DFT results

Calculations on the (010) face of ZrPtSi2 (Pmc21) (6.9 Å film) with DFT (PBEsol) yield a surface energy of 2.51 J m-2.
With DFT (r2SCAN), we obtain for the (010) surface of ScInS3 (Cm) (7.6 Å film) (remark: doubtful: it includes the strain energy of another functional's geometry) a surface energy of 0.53 J m-2.